DFT results

BEEF-vdW run on LuAu₄ in No. 87, (110)-oriented surface, 14.1 Å film finished: work function = 5.00 eV